Calculated properties

ordered InP<sub>0.25</sub>As<sub>0.25</sub>Sb<sub>0.5</sub> (space group I-4) (+1.5% biaxial strain in the (001) plane, other dimensions held) was studied in LDA, where its mean distance to the nearest neighbour equals 2.642 Å, its shortest distance from As to its first shell of neighbours equals 2.648 Å and its longest distance from As to its first shell of neighbours equals 2.648 Å.
Within PBE+D3(BJ), ordered GaTe<sub>0.5</sub>Se<sub>0.5</sub> (space group P-3m1) (+1.5% uniaxial strain along [1-100], other dimensions held) is found to have a mean distance to the nearest neighbour of 2.521 Å, a shortest distance from Se to its first shell of neighbours of 2.533 Å and a longest distance from Se to its first shell of neighbours of 2.545 Å.
AlNiMnTa (space group F-43m) (on the lattice of TaMnIrAl) was studied in LDA, where its mean distance to the nearest neighbour equals 2.602 Å and its mean distance from the Ni site to its 8 nearest neighbours equals 2.602 Å.
A free-standing 2D crystal of ReMoSe<sub>4</sub> (-1.5% biaxial strain in its plane) was studied in PBEsol, where its mean distance to the nearest neighbour equals 2.502 Å, its height between the outermost atoms equals 3.630 Å, its shortest distance from Se to its first shell of neighbours equals 2.486 Å and its longest distance from Se to its first shell of neighbours equals 2.565 Å.